Simulation summary

Calculations on a Hf atom (bonded to 12 C) of intact adsorbed HfCp2Me2 on monoclinic HfO2(-111) hydroxylated to 2.3 bridged and 2.3 terminal OH groups/nm² (adsorbate coverage of 0.76 per nm²) with HSE06 ΔSCF on r2SCAN+rVV10 geometries (remark: its lab check passed, but had no case like this; less sure for a transition metal in a compound) yield a core-level Hf 4f7/2 binding-energy shift (relative to the substrate's own line) of -0.46 eV.